Compound & Symmetry & Functional & Calculated E$_g$ [eV] \\
\hline
LaZn$_5$P & P4/mmm & HISS+SOC & 0.00 \\
PtCdF6 & R-3 & HSE06 & 4.45 \\